{"formula": "Co2Ni4AlGe5", "sg": "I4/mmm", "xc": "r²SCAN+rVV10", "magnetization M [Bohr magnetons per atom]": 0.15}